Calculations on the band of the O-H stretch of hydrogen-bonded OH bonded to Si (one mode per cell) at the reacting site after the step O-MoCl4* + H2O → O-MoCl3(OH)* + HCl (earlier: MoCl5 binds at O-H and loses Cl as HCl) on hydroxylated α-cristobalite SiO2(101) (single silanols, 4.9 OH/nm²) (supercell cross-section 1.6 nm²) with DFT (PBEsol) (remark: not checked against measurements; the product may have lower forms) yield an absolute IR intensity A per cell (E-field perpendicular to the surface) of 200 km/mol.
Calculations on B substituting for Si at the Σ9 (221)[1-10] symmetric tilt grain boundary in fluorite CoSi2 (1 solute atom per 1.27 nm²) with DFT (PBEsol) (remark: not checked against measurements) yield an impurity segregation energy at the most favourable site with respect to a substitutional lattice site in bulk CoSi2 (negative = exothermic) of -1.19 eV.
With RPBE//rev-vdW-DF2, we obtain for rocksalt TiC (No. 225) (remark: not checked against measurements) an enthalpy of formation at 298 K (harmonic approximation) of -0.824 eV/atom.
With r2SCAN meta-GGA, we obtain for a Ga vacancy near the interface of Al2O3 on GaN(0001) (6.1 Å into the GaN from interface 1, the Ga face, (0001), of GaN against Al2O3, at a site bonded to 4 N) (remark: one site in one model; the same calculation in HSE06 missed its lab check) a thermodynamic charge transition level ε(0/-1) referenced to the GaN valence band maximum of 0.96 eV and a thermodynamic charge transition level ε(-1/-2) referenced to the GaN valence band maximum of 1.33 eV.
Calculations on gaseous Ta(O)Me2 (name: dimethyloxotantalum) with ωB97M-V without VV10//ωB97X-D3(BJ) (remark: not checked against measurements) yield a mean static electronic polarisability of 11.3 Å³.
Calculations on the reaction CH3CH(CH3)NC(CH3)NC(CH2)CH2* + O* → CH3CH(CH2)NC(CH3)NC(CH2)CH2* + OH* on Cu(111) with rev-vdW-DF2 yield a length of the breaking C-H bond in the transition state of 1.48 angstrom, a d(H–O) at the transition state for the incipient bond of 1.21 angstrom, a magnitude of the imaginary vibrational wavenumber at the saddle point, slab kept rigid of 1434 cm⁻¹, a net Bader charge on the adsorbate in the activated complex of -1.59 e and a ZPE difference between transition state and initial state of -0.16 eV.
Calculations on bis(diethylamino)silane adsorbed on clean Ru(0001) surface (simulation cell cross-section 1.57 nm²) with optB88-vdW//r2SCAN+rVV10 (remark: not checked against measurements) yield a molecular adsorption energy (negative if bound) of -1.36 eV.
With r2SCAN meta-GGA, we obtain for the O atom (of those within 4 Å) whose 1s level changes most at an O vacancy (charge +2) in amorphous In-Ga-Zn oxide (In:Ga:Zn = 4:1:1) (remark: such values missed their lab check; a learned potential made the glass; some sites include a lasting rearrangement of the glass) a 16-site mean of the magnitude of C_Q = eQV_zz/h for O-17 of 4.09 MHz, a smallest absolute ¹⁷O NQCC (C_Q) of 16 oxygen sites of 1.89 MHz, a max abs(C_Q) of ¹⁷O over 16 sites of 6.35 MHz, a 1σ scatter of absolute ¹⁷O C_Q values over 16 sites of 1.31 MHz, a mean magnitude of the ¹⁷O quadrupolar coupling constant C_Q over the 3 sites coordinated by 2 In and 1 Ga of 4.97 MHz and a size of the quadrupole coupling C_Q of ¹⁷O (mean over the 3 sites where it's bonded to 2 In, 1 Ga and 1 Zn) of 3.05 MHz.
With r2SCAN-D4//ωB97X-D3(BJ), we obtain for the reaction CuCl(g) + SiH4(g) → Cu(SiH3)(g) + HCl(g) (remark: not checked against measurements; the saddle lies below the separated products) a ΔH‡(298 K) relative to separated reactants on the singlet surface of 37.7 kJ/mol.
With r2SCAN+rVV10, we obtain for a Cl atom (bonded to 3 Ir of the surface) of reacted GeCl4 (split into Cl3Ge (on Ir) and Cl (on Ir)) on clean Ir(111) surface (surface concentration Γ = 0.98 nm⁻²) (remark: other products may be lower) a shortest Cl(adsorbate)–Ir(surface) bond length of 2.48 angstrom, a maximum bond length r_max(Cl–Ir_surf) of 2.50 angstrom and a vertical offset Δz from the highest non-H atom of the pre-adsorption surface of 1.9 angstrom.
With r2SCAN-D4//ωB97X-D3(BJ), we obtain for the gas-phase dissociative ionization e⁻ + ScCl2(NHMe) → ScCl(NHMe)⁺ + Cl + 2 e⁻ (remark: not checked against measurements) a minimum energy thermochemically required for the reaction at 0 K of 11.48 eV.
With scalar-relativistic r2SCAN, we obtain for an isolated pair of neutral Se and Bi atoms (lowest electronic state found, head-on collision, by centre-of-mass energy) (remark: not checked against measurements) a minimum internuclear distance at a collision energy of 300 eV of 0.960 angstrom, a minimum internuclear distance at a collision energy of 1000 eV of 0.712 angstrom and a minimum internuclear distance at a collision energy of 3000 eV of 0.518 angstrom.